DFT results

Calculations on an N atom (in C4H13HfN2O; bonded to 2 C and Hf) of the adsorbed product of the step O-Hf(NMe2)3* + H2O → O-Hf(NMe2)2(OH)* + HNMe2 (earlier: Hf(NMe2)4 binds at O-H and loses NMe2 as HNMe2) on amorphous InGaZnO$_4$ with 6.9 OH groups/nm² (coverage = 0.86/nm2) with r2SCAN+rVV10 (remark: one small patch, and a learned potential made the glass; the surface is metastable, as it has a lower form; the product may have lower forms) yield a bond length N-C of 1.45 Å, a bond length N-Hf of 2.05 Å and a height above the adsorbate-free surface's top heavy atom of 2.0 Å.

With r2SCAN+rVV10, we obtain for an N atom (bonded to 2 C and Si, and to Ti of the surface) of intact adsorbed SiMe3(NMe2) on pristine anatase TiO$_2$(101) (coverage = 0.86/nm2) a bond length N-C of 1.49 Å, a bond length N-Si of 1.82 Å, a bond length N-Ti (to the surface) of 2.39 Å and a height above the adsorbate-free surface's top heavy atom of 1.7 Å.

Calculations on an N atom (in C4H12N2Sn; bonded to 2 C and Sn) of the adsorbed product of the step O-H* + O-Sn(NMe2)3* → (O)2Sn(NMe2)2* + HNMe2 (earlier: Sn(NMe2)4 binds at O-H and loses NMe2 as HNMe2) on hydroxylated rutile SnO2(110), with 4.7 terminal OH and 4.7 bridging OH per nm² (coverage 0.78 per nm²) with r2SCAN+rVV10 (remark: the product may have lower forms) yield a bond length N-C of 1.45 Å, a bond length N-Sn of 2.01 Å and a height above the adsorbate-free surface's top heavy atom of 1.9 Å.

Calculations on interstitial N in 3C-SiC [F-43m] (3C polytype, charge -1, C1 symmetry) with HSE06 at r2SCAN's lattice yield a bond length N-C (at the defect) of 1.422 Å.

With r2SCAN+rVV10, we obtain for an N atom (bonded to C and W) of intact adsorbed W(NtBu)2(NMe2)2 on clean Ir(111) surface (coverage = 0.63/nm2) a bond length N-C of 1.44 Å, a bond length N-W of 1.77 Å and a height above the adsorbate-free surface's top heavy atom of 4.0 Å.

With r2SCAN+rVV10, we obtain for an N atom (bonded to 2 C and Si) of intact adsorbed SiH2(NEt2)2 on Ru(0001), with a quarter layer of O in hcp hollows (2×2) (coverage 0.57 per nm²) (remark: partly dissociated, with a bond stretched by over 18%; at best metastable, as a reacted form is lower; a bond of the surface opens) a bond length N-C of 1.47 Å, a bond length N-Si of 1.71 Å and a height above the adsorbate-free surface's top heavy atom of 2.0 Å.

With r2SCAN+rVV10, we obtain for an N atom (in a molecule with no bond to the surface; bonded to 2 C and Si; one of 2 alike) of intact adsorbed SiMe2(NMe2)2 on NH$_2$/NH-terminated a-Si$_3$N$_4$ (4.3 NH$_2$ nm⁻², 4.3 NH nm⁻²) (coverage = 0.86/nm2) (remark: one small patch, and a learned potential made the glass; the surface is metastable, as it has a lower form) a bond length N-C of 1.45 Å, a bond length N-Si of 1.72 Å and a height above the adsorbate-free surface's top heavy atom of 2.0 Å.

Calculations on an N atom (in C6H19N3OTa; bonded to 2 C and Ta, and to Hf of the surface) of the adsorbed product of the step O-Ta(NMe2)4* + H2O → O-Ta(NMe2)3(OH)* + HNMe2 (earlier: Ta(NMe2)5 binds at O-H and loses NMe2 as HNMe2) on hydroxylated m-HfO$_2$($\bar{1}$11) with terminal and bridging OH coverages of 2.3 and 2.3 nm⁻² (coverage = 0.76/nm2) with r2SCAN+rVV10 (remark: the product may have lower forms) yield a bond length N-C of 1.47 Å, a bond length N-Ta of 2.18 Å, a bond length N-Hf (to the surface) of 2.33 Å and a height above the adsorbate-free surface's top heavy atom of 0.7 Å.

With r2SCAN+rVV10, we obtain for an N atom (in C3H11AlNO3; bonded to 3 C and Al) of the adsorbed product of the step O-AlH2(NMe3)* + O3 → O-AlH(NMe3)(OOOH)* (earlier: AlH3(NMe3) binds at O-H and loses H as H2) on α-cristobalite SiO2(101) with 4.9 single silanols per nm² (coverage 0.61 per nm²) (remark: the product may have lower forms) a bond length N-C of 1.48 Å, a bond length N-Al of 2.00 Å and a height above the adsorbate-free surface's top heavy atom of 2.2 Å.

With HSE06 at r2SCAN's lattice, we obtain for interstitial N in C [Fd-3m] (charge 0, C2v symmetry) a bond length N-C (the shortest at the defect) of 1.269 Å.